First-principles data

Crystal & Space group & Functional & Static dielectric constant \\
\hline
SrMn$_3$(PO$_4$)$_3$ & Imma, orthorhombic & r2SCAN+U and PBEsol+U & 9.7 \\
Cu$_2$Ta$_4$O$_{11}$ & C2/c, monoclinic & DFT-r2SCAN & 63.1 \\
Bi$_3$O$_4$Cl & C2/c, monoclinic & DFT-r2SCAN & 24.1 \\
RbAu(SeO$_4$)$_2$ & C2/m, monoclinic & DFT-r2SCAN & 6.5 \\
AgCO2 & P21/c & DFT-r2SCAN & 7.7 \\
SrCa$_2$N$_2$ & P$\bar{3}$m1, trigonal & DFT-r2SCAN & 24.0 \\
RbLiCrO$_4$ & P31c, trigonal & DFT-r2SCAN & 5.7 \\
AmOCl & P4/nmm & PBEsol+U & 16.9 \\
ZnTiN2 & I-42d & DFT-r2SCAN & 14.5 \\
kesterite Ag2ZnGeS4 & I-4 & DFT-r2SCAN & 9.2 \\
Cu2ZnSnS4 & P-42c & DFT-r2SCAN & 11.9 \\
Ge$_2$ON$_2$ & Imm2, orthorhombic & DFT-r2SCAN & 7.3 \\
quadruple perovskite Cs$_4$Bi$_2$MnCl$_{12}$ & - & r2SCAN+U+rVV10 and HSE06 & 8.2 \\
Sr$_2$Hf$_3$O$_8$ & C2/m, monoclinic & DFT-r2SCAN & 14.2 \\
Ba$_5$SrTe$_6$ & C2/m, monoclinic & r2SCAN and r2SCAN+rVV10 & 11.1 \\
ZrSnO4 & I-4m2 & DFT-r2SCAN & 11.0 \\
RbNa$_2$AuO$_2$ & Pnnm, orthorhombic & DFT-r2SCAN & 9.8 \\
bodieite (Bi$_2$(SO$_4$)(TeO$_3$)$_2$) & - & DFT-r2SCAN & 17.4 \\
Na$_3$RhH$_6$ & Pnma, orthorhombic & DFT-r2SCAN & 7.9 \\
Al$_{10}$Si$_2$O$_{19}$ & Pm, monoclinic & DFT-r2SCAN & 6.2 \\
K$_2$ZnCr$_4$O$_{14}$·2H$_2$O & P$\bar{1}$, triclinic & DFT-r2SCAN & 6.5 \\
Hg2CdO2(SeO4) & P-1 & DFT-r2SCAN & 9.1 \\
NaTiP2O7 & P21/c & r2SCAN+U and HSE06 & 8.7 \\
FeVF$_6$ & R$\bar{3}$, rhombohedral & r2SCAN+U and HSE06 & 7.5 \\
leiteite (zinc metaarsenite) & - & r2SCAN and r2SCAN+rVV10 & 7.9 \\
Sr$_6$AlMo$_3$O$_{14}$ & C2, monoclinic & r2SCAN+U and HSE06 & 22.2 \\
Ca$_2$ZrTiO$_6$ & P2$_1$/c, monoclinic & DFT-r2SCAN & 60.7 \\
12R-Rb$_2$LiFeF$_6$ & R$\bar{3}$m, rhombohedral & r2SCAN+U and HSE06 & 7.9 \\
perite (PbBiO$_2$Cl) & - & DFT-r2SCAN & 26.7 \\
CaAl$_2$Sb$_2$O$_7$ & R32, rhombohedral & DFT-r2SCAN & 8.2 \\
Cu$_2$Sc$_2$Ge$_4$O$_{13}$ & P2$_1$/m, monoclinic & r2SCAN and HSE06 & 8.3 \\
Ba$_2$Sc$_2$O$_5$ & P4/mmm, tetragonal & DFT-r2SCAN & 26.3 \\